- monoclinic NiPd2Pt2Fe4 (100) (space group #12), slab thickness = 16.1 Å: PET-OMat-S (machine-learned potential) surface energy 1.89 J/m2
- tetragonal Ga5Mn2 (100) (space group #127), slab thickness = 13.0 Å: HSE electronic density of states near the Fermi level (within about 0.2 eV) 0.358 states/eV per atom, spin polarisation near the Fermi level -19.34 %, largest on-site spin moment 4.054 μ_B
- hexagonal Ga3Cu2Ca (space group #191), gold on the copper site, 1 out of 12: MACE-MPA-0 (machine-learned potential) substitution energy E_sub -0.37 eV
- YMn2Al5 (space group I4/mmm), neutral Mn vacancy, 32-atom cell, from the pure elements: r²SCAN+rVV10 (remark: doubtful: it includes the strain energy of another functional's geometry) formation enthalpy 1.47 eV